r²SCAN run on CaAl2SiO6 (P21/c) finished: volume = 11 Å³ per atom